crystal & case & functional & remark & closest bonding distance of adsorbate C to surface Zr [Å] & largest Δr(C–H) upon adsorption [Å] \\
\hline
CH$_{4}$ adsorbed on the clean ZrN(100) surface & 0.73 intact molecules per nm² & r²SCAN+rVV10 & the program warned about an electronic state & 3.03 & 0.009 \\